Calculated properties

surface reaction SiCl2CH3(ad) → CH3(ad) + SiCl2(ad) on Si-terminated TiSi2(021) (C49 phase, axis order a < c < b) by RPBE//rev-vdW-DF2 → activation barrier relative to the adsorbed reactant 1.32 eV
In-Ga-Zn oxide (amorphous, 3:1:2 metal atomic ratio), O atom (bonded to 1 In, 1 Ga and 1 Zn at 1.89 to 2.10 Å) (the lower in coupling of 2 such), quenched, defect-free, sample ID 5 by r2SCAN (remark: such values missed their lab check; a learned potential made the glass) → ¹⁷O quadrupolar coupling constant C_Q -4.24 MHz, asymmetry parameter η of the electric field gradient tensor 0.34
gas-phase reaction Zr(NMe2)3(OEt) → Zr(NMe2)3(OH) + C2H4 by transition-state theory on PBE0-D3(BJ) (remark: not checked against measurements) → common logarithm of the unimolecular rate coefficient in the high-pressure limit (s⁻¹), 200 °C -17.3, common logarithm of the unimolecular rate coefficient in the high-pressure limit (s⁻¹), 300 °C -11.9, common logarithm of the unimolecular rate coefficient in the high-pressure limit (s⁻¹), 400 °C -8.1
single Ru adatom on the W(110) surface whose outermost layer is one-quarter Sn by transition-state theory on PBEsol with r2SCAN+rVV10's prefactor (remark: not checked against measurements; the added element's arrangement is assumed; the prefactor is assumed, and may be tenfold off) → kex per path, adatom ↔ surface atom (T = 25 °C) 9.8e-19 s⁻¹, kex per path, adatom ↔ surface atom (T = 100 °C) 1.1e-12 s⁻¹, kex per path, adatom ↔ surface atom (T = 250 °C) 9e-06 s⁻¹, kex per path, adatom ↔ surface atom (T = 400 °C) 0.060 s⁻¹
amorphous HfO2 with 6.7 OH per nm², surface Hf atom (bonded to 7 O, and to O of the adsorbate; 3.7 Å below the adsorbate-free surface's top heavy atom) beside reacted HCOOH (split into CHO2 (on Hf) and H (on O)), coverage 0.84 per nm² by r2SCAN on r2SCAN+rVV10 geometries (remark: one small patch, and a learned potential made the glass; other products may be lower) → Hf Bader charge (ground state) 2.66 e, Hf Bader charge (core-hole state, incl. hole charge) 2.80 e
Σ3 (55-1)/(117)[1-10] asymmetric tilt grain boundary in fluorite CoSi2 by r2SCAN (remark: not checked against measurements; may include another fault beside the boundary; a lower structure may exist; may depend on the cell's size) → work of separation (W_sep) 3.28 J/m^2
Li2Pt in P6/mmm, no. 191, r2SCAN-relaxed structure by PBEsol (remark: the lattice has imaginary phonons at 295 K in one or more functionals) → product of bulk resistivity and electron mean free path for current along a, with constant mean free path 25.6 ×10⁻¹⁶ Ω m², ρ₀λ product along c (constant mean free path approximation) 6.72 ×10⁻¹⁶ Ω m², ρλ (constant λ, from direction-averaged σ) 13.2 ×10⁻¹⁶ Ω m²
amorphous In-Ga oxide (In:Ga = 1:1), In atom (bonded to 6 O; 3.79 Å from the defect) at an O vacancy holding two H (charge +2; as one H on metal and a hydroxyl; the missing O was bonded to 2 In and 1 Ga; nearest metals Ga at 1.9 Å, In at 2.3 Å, In at 2.3 Å, Ga at 3.6 Å and In at 3.7 Å) by r2SCAN (remark: such values missed their lab check, which had only other elements; a learned potential made the glass) → ¹¹⁵In nuclear quadrupole coupling constant (C_Q) -259 MHz, asymmetry parameter η of the electric field gradient tensor 0.78
reaction WO2(NH2)2(g) + e⁻ → WO(NH2)2(g) + O⁻(g) by ωB97M-V//ωB97X-D3(BJ) (remark: not checked against measurements) → thermochemical onset at 0 K 5.56 eV
MoSi2 in I4/mmm, no. 139, freestanding [100]-oriented nanowire, 0.8 nm in diameter,, wire stoichiometry Mo4Si8, 12 atoms in the 1D unit cell, temperature 300 K, axial current flow by r2SCAN (remark: not checked against measurements; another spin state competes) → ballistic conductance 3.16 G₀, ballistic electrical conductance divided by cross-section area 0.488 ×10¹⁵ S/m², (G_bal/A)/(G_bal/A)_bulk 4.51, relative conductivity σ/σ_bulk (constant-τ approximation, same τ for both) 1.81
the gas-phase dissociative electron attachment e⁻ + ZnH(NEtMe) → Zn(NEtMe)⁻ + H by PBE0-D3(BJ)//ωB97X-D3(BJ) (remark: not checked against measurements) → thermochemical onset at 0 K 2.06 eV
amorphous WO3 with 4.1 OH per nm² (a model of tungsten's native oxide) versus methylated amorphous SiO2 (a model of SiOCH), with 2.8 Si-CH3 and 1.4 OH per nm², initial uptake of bis(ethylcyclopentadienyl)ruthenium after the inhibitor (dimethylamino)trimethylsilane (100 Pa; a layer with a one-molecule gap in each cell wherever it stays, which leaves SiOCH with none), p_precursor = 10 Pa by transition-state theory on rev-vdW-DF2//r2SCAN+rVV10 (no better than guessing on published processes) (remark: this method missed its lab check on sticking probabilities; first steps on ideal surfaces, not a film's selectivity; one patch of a glass that a learned potential made; the limits are for a further step that takes 1 s or no time; the slab may have a lower form; this approach missed its lab check on selectivity; uptake on SiOCH may be too high; uptake on oxidised W may be too low) → lower-bound estimate of the decadic logarithm of the uptake-rate ratio of oxidised W to SiOCH at 150 °C -11.8, log10 of the oxidized-W/SiOCH uptake rate ratio, upper limit, at 150 °C -8.8